r2SCAN+rVV10 gives Fr2CuCrSe4 in Fddd, orthorhombic a calculated energy gap including spin-orbit interaction of 0.00 eV.